DFT results

Q: What does HSE12 give for ZrTiSe3Te (space group Pm)?
A: The density of states N(E) averaged over approximately EF ± 0.4 eV is 0.153 states/eV per atom.